Computed values

When CaZnO2 in P21/m (at 2 GPa) is calculated with HSEsol, the computed VBM–CBM gap is 3.60 eV.